Computed values

We ran PET-OMat-S (machine-learned potential) on V7Fe6 [R-3m] (remark: without LO-TO splitting) and found that its top optical phonon is 381 cm-1.

We ran DFT-PBEsol on VZrCN [R-3m] (remark: without LO-TO splitting) and found that its top optical phonon is 647 cm-1.

We ran PET-OMAD-S (machine-learned potential) on KAgInCl6 [C2] (remark: without LO-TO splitting) and found that its top optical phonon is 283 cm-1.

When Ni2AuCu [I-4m2] is calculated with EAM (force field) (remark: without LO-TO splitting), the top optical phonon is 243 cm-1.

We ran PET-MAD-S 1.6 (machine-learned potential) on Ta3Ga2N [P4_132] (remark: without LO-TO splitting) and found that its top optical phonon is 570 cm-1.

When Sc2Zr3C4 [C2/m] is calculated with PET-OMat-S (machine-learned potential) (remark: without LO-TO splitting), the top optical phonon is 605 cm-1.

We ran SevenNet-l3i5 (machine-learned potential) on Cs2NaTiF6 [Fm-3m] (remark: without LO-TO splitting) and found that its top optical phonon is 461 cm-1.

When InB2P2As [P3m1] is calculated with PET-OMAD-S (machine-learned potential) (remark: without LO-TO splitting), the top optical phonon is 713 cm-1.

When Y2Cu2Ga [Cmmm] is calculated with SevenNet-l3i5 (machine-learned potential) (remark: without LO-TO splitting), the top optical phonon is 185 cm-1.

When HgZn4SeTe4 [R3m] is calculated with DFT-PBEsol (remark: without LO-TO splitting), the top optical phonon is 217 cm-1.

When In4GaAs2Sb3 [I-4m2] is calculated with DFT-PBEsol (remark: without LO-TO splitting), the top optical phonon is 215 cm-1.

We ran DFT-PBEsol on W2RuNi [I4/mmm] (remark: without LO-TO splitting) and found that its top optical phonon is 253 cm-1.